DFT results

Crystal & System & Theory & Remark & Result \\
\hline
Sn$_{3}$Pt on an a-HfSiO$_{4}$ substrate & - & r²SCAN & a learned potential made the glass & Φ$_{m}$,vac (separated metal slab) 4.273 eV; unrelaxed work of adhesion 0.300 J m⁻² \\
NiGe(212)/Ge(001) interface with In substituted for Ge & 0.78×10¹⁴ cm⁻² & r²SCAN & the contact is strongly strained; an idealized interface; this method failed its lab check & segregation energy from bulk Ge -0.91 eV; interface segregation energy with respect to a bulk-like site in NiGe -0.53 eV \\
N_Si substitutional defect at the Si(001)-SiO$_{2}$ interface, graded-interface model & 0.84×10¹⁴ cm⁻² & r²SCAN & another sort of site lies lower; a nearly equal site gives another shift; an idealized interface; this method failed its lab check & segregation energy from bulk Si -1.29 eV; dopant-induced potential step at the SiO$_{2}$/Si interface (positive when SiO$_{2}$ bands rise relative to Si) -0.07 eV \\
a-Sc$_{0.6}$La$_{0.4}$O$_{1.5}$–Si interface & - & dielectric-dependent PBE0 & a learned potential made the glass; this method failed its lab check & calculated band gap of the dielectric 5.618 eV \\
monoclinic ScAl$_{3}$N$_{4}$(010) [wurtzite (11-20)] with a tetragonal YSi$_{2}$(103) overlayer & - & r²SCAN+rVV10 with HSE06 band edges & this method failed a lab check: a barrier's change between two metals on one substrate & electron Schottky barrier 1.78 eV; hole Schottky barrier 3.26 eV \\
R3m ZrCl2(0001) on Fd-3m ZnCr2O4(111) & - & r²SCAN+rVV10 with HSE06 band edges & - & valence band offset of ZrCl$_{2}$ with respect to ZnCr$_{2}$O$_{4}$ 2.39 eV; conduction band offset of ZrCl$_{2}$ with respect to ZnCr$_{2}$O$_{4}$ -0.50 eV \\
P-3m1 SnS2(0001) on C2/m Zn2V2O7(021) & - & r²SCAN+rVV10 & - & work of separation (WoS) 0.21 J m⁻²; shortest nearest-neighbor distance across the interface 2.79 Å; interfacial dipole energy -0.17 eV \\
Co(10-10)/single-layer ZrNCl contact & - & r²SCAN+rVV10 with HSE06 band edges & this method failed a lab check: a barrier's change between two contacts, against spectra & electron Schottky barrier 0.137 eV; hole Schottky barrier 2.744 eV \\
Ti2N on Ge(001) & - & r²SCAN with HSE06 band edges & this method failed its lab check & electron Schottky barrier 0.55 eV; hole Schottky barrier 0.11 eV \\
Fe(110) coating on NaCl(001) (rock salt type) & - & r²SCAN+rVV10 with HSE06 band edges & - & electron Schottky barrier 2.40 eV \\
trigonal SrMg$_{2}$Bi$_{2}$(0001) with a tetragonal CoPt(101) overlayer & - & r²SCAN+rVV10 & - & shortest nearest-neighbor distance across the interface 2.60 Å; interfacial dipole energy 1.71 eV \\
Fm-3m Ir(111) on Pnma Sr3SiO(100) & - & r²SCAN+rVV10 & this method failed a lab check: work of separation & work of separation (WoS) 2.28 J m⁻² \\
cubic InAs(110) with a cubic AlAs(100) overlayer & - & r²SCAN+rVV10 & - & work of separation (WoS) 1.02 J m⁻²; shortest nearest-neighbor distance across the interface 2.43 Å; interfacial dipole energy 0.87 eV \\
a-Si$_{0.6}$Zn$_{0.4}$O$_{1.6}$–4H-SiC interface & - & r²SCAN & a learned potential made the glass & gate dielectric density 3.033 g/cm3; insulator ε$_{∞}$ 2.444 \\
interface between Ni$_{2}$P and β-Ga$_{2}$O$_{3}$(001) & - & r²SCAN & - & interface energy per unit area 1.46 J m⁻² \\
interface between W$_{5}$Si$_{3}$ and AlN(10-10) & - & r²SCAN with HSE06 band edges & this method failed its lab check & electron Schottky barrier 2.52 eV; hole Schottky barrier 3.08 eV \\